Calculated properties

Formula	Symmetry	Case	Method	Remark	ΔE_f [eV atom⁻¹]
TaGeW2Si2	Amm2	-	optB88-vdW	doubtful: it includes the strain energy of another functional's geometry	0.3
Rh7Ni2	P-31m	-	PBEsol	-	0.0
WTa2ZrC4	C2/m, No. 12	-	vdW-DF-cx	doubtful: it includes the strain energy of another functional's geometry	-0.6
Cr2Hf3C4N	R3m, No. 160	-	MACE-MPA-0 (machine-learned potential)	-	-0.7
TlCs2Br3	Immm, No. 71	-	LDA	doubtful: it includes the strain energy of another functional's geometry	-1.6
half-Heusler IrNbGe	-	-	PET-OMat-S (machine-learned potential)	-	-0.6
Co5Si	P-62m, No. 189	-	PBEsol	-	-0.2
BaCs2O2	P-1, No. 2	-	r2SCAN	-	-1.7
Cu5Ir	Amm2	-	r2SCAN	doubtful: it includes the strain energy of another functional's geometry	0.1
Cu2NaKS2	Pmma, No. 51	Cm-ordered, unlike-pair fraction 57%	PET-OMat-S (machine-learned potential)	-	-0.7
NiCo3Fe4B4	Amm2, No. 38	-	rSCAN	doubtful: it includes the strain energy of another functional's geometry	-0.2
Cd2IrSr2	C2/m, No. 12	-	GAM	-	0.0